V_O + 2H defect close to the β-Ga2O3(-201)/amorphous Al2O3 interface, at a depth of 3.3 Å inside the β-Ga2O3, measured from interface 1; HISS (remark: one site in one model; includes a wider rearrangement of the stack; its depth differs with its charge; the same calculation in HSE06 missed its lab check); (+2/0) defect level above E_V of β-Ga2O3 4.71 eV